Computed values

compound & case & theory & remark & binding energy relative to the free atom (positive = bound) [eV] \\
\hline
a single Zn adatom on Si(100)-(2×1), with one H on each dimer atom & unreacted with the surface & rev-vdW-DF2 & the same calculation in r2SCAN+rVV10 missed its lab check & 0.16 \\
single Co adatom on β-Si3N4(0001) with 6.0 Si-H and 6.0 NH per nm² & surface reaction allowed & HSE06+D3(BJ)//r2SCAN+rVV10 & the same calculation in r2SCAN+rVV10 missed its lab check; it reacts with the surface, and a lower structure may well be missing & 1.14 \\
one Bi atom adsorbed on θ-TaN(0001) with NH occupying every site of the next N layer & no reaction with the surface & r2SCAN+rVV10 & this method missed its lab check; the intact adatom is only metastable; the program warned about an electronic state; the slab's magnetism may be an artefact; an idealized termination & 0.43 \\